Calculated properties

At the r2SCAN+rVV10 level, an isolated TiO2(001) slab of 2 cation planes built from the α-PbO2-like Pbcn phase (indexed on a 4.5 × 5.5 × 4.9 Å cell, bare) (remark: not checked against measurements; the film left that phase as it relaxed, and what it became depends on the search; these methods wrongly put other TiO2 phases below rutile) shows an energy relative to bulk rutile (P42/mnm) of 1020.6 meV per cation.